{"compound": "alpha-quartz SiO2", "space_group": "P3221", "system": "Zr on Si's site", "method": "PBE0", "acceptor ionization energy (−/0) [eV]": 7.90}
{"compound": "CuAu-ordered Ga0.5Al0.5N", "space_group": "P-4m2", "system": "V_N", "method": "r2SCAN with HSE06 band edges", "acceptor ionization energy (−/0) [eV]": 4.08, "(−/0) CTL below the CBM [eV]": 0.08}